r2SCAN gives ordered Sn₀.₁₂₅Ge₀.₈₇₅ (P4̄3m, #215) a F_vib(50 K) of 33 meV atom⁻¹, a F_vib(100 K) of 29 meV atom⁻¹, a F_vib(200 K) of 10 meV atom⁻¹, a F_vib(298 K) of -19 meV atom⁻¹, a F_vib(600 K) of -152 meV atom⁻¹ and a F_vib(1000 K) of -386 meV atom⁻¹. r2SCAN predicts that ZrPd₂O₆ (P3̄1m, #162) has a F_vib(50 K) of 73 meV atom⁻¹, a F_vib(100 K) of 72 meV atom⁻¹, a F_vib(200 K) of 65 meV atom⁻¹, a F_vib(298 K) of 52 meV atom⁻¹, a F_vib(600 K) of -24 meV atom⁻¹ and a F_vib(1000 K) of -180 meV atom⁻¹. r2SCAN+rVV10 predicts that SnFeAg₂Se₄ (Pmn2₁, #31) has a F_vib(50 K) of 22 meV atom⁻¹, a F_vib(100 K) of 15 meV atom⁻¹, a F_vib(200 K) of -13 meV atom⁻¹, a F_vib(298 K) of -52 meV atom⁻¹, a F_vib(600 K) of -216 meV atom⁻¹ and a F_vib(1000 K) of -493 meV atom⁻¹. r2SCAN+rVV10 predicts that ZnGeF₄ (P1̄, #2) has a F_vib(50 K) of 45 meV atom⁻¹, a F_vib(100 K) of 42 meV atom⁻¹, a F_vib(200 K) of 27 meV atom⁻¹, a F_vib(298 K) of 3 meV atom⁻¹, a F_vib(600 K) of -112 meV atom⁻¹ and a F_vib(1000 K) of -322 meV atom⁻¹. r2SCAN predicts that Ta₄Ba₃O₁₂ (Im3̄m, #229) has a F_vib(50 K) of 59 meV atom⁻¹, a F_vib(100 K) of 58 meV atom⁻¹, a F_vib(200 K) of 47 meV atom⁻¹, a F_vib(298 K) of 29 meV atom⁻¹, a F_vib(600 K) of -64 meV atom⁻¹ and a F_vib(1000 K) of -244 meV atom⁻¹. r2SCAN gives W₂GaLiO₈ (P2/c, #13) a F_vib(50 K) of 74 meV atom⁻¹, a F_vib(100 K) of 73 meV atom⁻¹, a F_vib(200 K) of 65 meV atom⁻¹, a F_vib(298 K) of 50 meV atom⁻¹, a F_vib(600 K) of -30 meV atom⁻¹ and a F_vib(1000 K) of -190 meV atom⁻¹. r2SCAN gives GaCaB₃O₇ (Cmme, #67) a F_vib(50 K) of 108 meV atom⁻¹, a F_vib(100 K) of 107 meV atom⁻¹, a F_vib(200 K) of 103 meV atom⁻¹, a F_vib(298 K) of 93 meV atom⁻¹, a F_vib(600 K) of 37 meV atom⁻¹ and a F_vib(1000 K) of -87 meV atom⁻¹. r2SCAN+rVV10 gives TiP₂Se₆ (R3, #146) a F_vib(50 K) of 36 meV atom⁻¹, a F_vib(100 K) of 32 meV atom⁻¹, a F_vib(200 K) of 12 meV atom⁻¹, a F_vib(298 K) of -18 meV atom⁻¹, a F_vib(600 K) of -151 meV atom⁻¹ and a F_vib(1000 K) of -385 meV atom⁻¹. r2SCAN+U gives NbCrSr₂O₆ (C2/m, #12) a F_vib(50 K) of 62 meV atom⁻¹, a F_vib(100 K) of 60 meV atom⁻¹, a F_vib(200 K) of 50 meV atom⁻¹, a F_vib(298 K) of 32 meV atom⁻¹, a F_vib(600 K) of -59 meV atom⁻¹ and a F_vib(1000 K) of -236 meV atom⁻¹. r2SCAN+rVV10 gives KSmTe2 (R-3m) a F_vib(50 K) of 17 meV atom⁻¹, a F_vib(100 K) of 10 meV atom⁻¹, a F_vib(200 K) of -20 meV atom⁻¹, a F_vib(298 K) of -61 meV atom⁻¹, a F_vib(600 K) of -233 meV atom⁻¹ and a F_vib(1000 K) of -520 meV atom⁻¹. r2SCAN gives NiVSi (Pnma, #62) a F_vib(50 K) of 51 meV atom⁻¹, a F_vib(100 K) of 49 meV atom⁻¹, a F_vib(200 K) of 40 meV atom⁻¹, a F_vib(298 K) of 21 meV atom⁻¹, a F_vib(600 K) of -75 meV atom⁻¹ and a F_vib(1000 K) of -261 meV atom⁻¹. r2SCAN gives grossular (Al₂Ca₃Si₃O₁₂) a F_vib(50 K) of 89 meV atom⁻¹, a F_vib(100 K) of 88 meV atom⁻¹, a F_vib(200 K) of 84 meV atom⁻¹, a F_vib(298 K) of 73 meV atom⁻¹, a F_vib(600 K) of 10 meV atom⁻¹ and a F_vib(1000 K) of -126 meV atom⁻¹. r2SCAN+U gives CrFeMgO₄ (P4₁22, #91) a F_vib(50 K) of 75 meV atom⁻¹, a F_vib(100 K) of 74 meV atom⁻¹, a F_vib(200 K) of 69 meV atom⁻¹, a F_vib(298 K) of 58 meV atom⁻¹, a F_vib(600 K) of -13 meV atom⁻¹ and a F_vib(1000 K) of -160 meV atom⁻¹. r2SCAN+rVV10 gives CuSe₂Br (P2₁/c, #14) a F_vib(50 K) of 23 meV atom⁻¹, a F_vib(100 K) of 17 meV atom⁻¹, a F_vib(200 K) of -9 meV atom⁻¹, a F_vib(298 K) of -46 meV atom⁻¹, a F_vib(600 K) of -203 meV atom⁻¹ and a F_vib(1000 K) of -472 meV atom⁻¹. r2SCAN+rVV10 gives GaCsS₂-mC16 a F_vib(50 K) of 31 meV atom⁻¹, a F_vib(100 K) of 24 meV atom⁻¹, a F_vib(200 K) of 0.0 meV atom⁻¹, a F_vib(298 K) of -34 meV atom⁻¹, a F_vib(600 K) of -183 meV atom⁻¹ and a F_vib(1000 K) of -438 meV atom⁻¹. r2SCAN predicts that ordered Ba₁.₅Sr₀.₅MgSi₂O₇ (Cm, #8) has a F_vib(50 K) of 78 meV atom⁻¹, a F_vib(100 K) of 76 meV atom⁻¹, a F_vib(200 K) of 66 meV atom⁻¹, a F_vib(298 K) of 50 meV atom⁻¹, a F_vib(600 K) of -35 meV atom⁻¹ and a F_vib(1000 K) of -200 meV atom⁻¹. r2SCAN gives Sc₂Se₂O₁₀Te (P2₁/c, #14) a F_vib(50 K) of 70 meV atom⁻¹, a F_vib(100 K) of 68 meV atom⁻¹, a F_vib(200 K) of 58 meV atom⁻¹, a F_vib(298 K) of 40 meV atom⁻¹, a F_vib(600 K) of -50 meV atom⁻¹ and a F_vib(1000 K) of -224 meV atom⁻¹. r2SCAN gives Gd₂CaO₄ (Fd3̄m, #227) a F_vib(50 K) of 52 meV atom⁻¹, a F_vib(100 K) of 50 meV atom⁻¹, a F_vib(200 K) of 39 meV atom⁻¹, a F_vib(298 K) of 19 meV atom⁻¹, a F_vib(600 K) of -82 meV atom⁻¹ and a F_vib(1000 K) of -272 meV atom⁻¹. r2SCAN predicts that IrRuF₆ (R3̄, #148) has a F_vib(50 K) of 59 meV atom⁻¹, a F_vib(100 K) of 57 meV atom⁻¹, a F_vib(200 K) of 47 meV atom⁻¹, a F_vib(298 K) of 29 meV atom⁻¹, a F_vib(600 K) of -65 meV atom⁻¹ and a F_vib(1000 K) of -245 meV atom⁻¹. r2SCAN predicts that SnCa₅S₆ (C2/m, #12) has a F_vib(50 K) of 34 meV atom⁻¹, a F_vib(100 K) of 31 meV atom⁻¹, a F_vib(200 K) of 15 meV atom⁻¹, a F_vib(298 K) of -12 meV atom⁻¹, a F_vib(600 K) of -137 meV atom⁻¹ and a F_vib(1000 K) of -362 meV atom⁻¹. r2SCAN gives RhBa₄O₆ (R3̄c, #167) a F_vib(50 K) of 44 meV atom⁻¹, a F_vib(100 K) of 41 meV atom⁻¹, a F_vib(200 K) of 25 meV atom⁻¹, a F_vib(298 K) of 0.0 meV atom⁻¹, a F_vib(600 K) of -116 meV atom⁻¹ and a F_vib(1000 K) of -328 meV atom⁻¹. r2SCAN predicts that Fe₂CaSi₂ (I4/mmm, #139) has a F_vib(50 K) of 45 meV atom⁻¹, a F_vib(100 K) of 43 meV atom⁻¹, a F_vib(200 K) of 32 meV atom⁻¹, a F_vib(298 K) of 11 meV atom⁻¹, a F_vib(600 K) of -94 meV atom⁻¹ and a F_vib(1000 K) of -292 meV atom⁻¹. r2SCAN gives Ag2GeF6 (P21/c) a F_vib(50 K) of 47 meV atom⁻¹, a F_vib(100 K) of 42 meV atom⁻¹, a F_vib(200 K) of 24 meV atom⁻¹, a F_vib(298 K) of -4 meV atom⁻¹, a F_vib(600 K) of -128 meV atom⁻¹ and a F_vib(1000 K) of -349 meV atom⁻¹. r2SCAN predicts that ThOS (P4/nmm) has a F_vib(50 K) of 45 meV atom⁻¹, a F_vib(100 K) of 43 meV atom⁻¹, a F_vib(200 K) of 29 meV atom⁻¹, a F_vib(298 K) of 6 meV atom⁻¹, a F_vib(600 K) of -104 meV atom⁻¹ and a F_vib(1000 K) of -309 meV atom⁻¹.